Computed values

r²SCAN+rVV10 with HSE06 band edges predicts that Pa-3 SrN2O6(100) on I-4 Cu2ZnSnS4(001) has a valence offset (film less substrate) of -4.28 eV and a conduction offset (film less substrate) of 0.172 eV. r²SCAN+rVV10 with HSE06 band edges gives F-43m ZnSe(110) on P4/nmm BiOCl(001), fit 2 a valence offset (film less substrate) of 2.41 eV and a conduction offset (film less substrate) of 1.38 eV.